K3CuS2 (space group I41/amd) by r²SCAN → formation energy -1.08 eV/atom